DFT results

When bis(N,N'-diisopropylacetamidinato)cobalt adsorbed on bare Cu(111) (coverage 0.67 per nm², intact) is calculated with rev-vdW-DF2 (remark: the same calculation in r2SCAN+rVV10 missed its lab check; partly dissociated, with a bond stretched by over 18%), the adsorption energy (negative if bound) is -1.55 eV.

We ran PBEsol on HSE06 geometries on a native Al interstitial (Alᵢ) in sapphire (Al₂O₃) (charge 0, spin 1/2, about C3 symmetry, nucleus: O with 4 Al at 1.81 to 2.02 Å, 1.81 Å from the atom with the most spin, mean of 3 alike) (remark: the state is in doubt) and found that its isotropic ¹⁷O hyperfine coupling a is -81.0 MHz, its axial ¹⁷O hyperfine coupling b (A∥ = a + 2b) is -7.61 MHz and its net spin on the atom (in its Voronoi cell) is 0.060 electrons.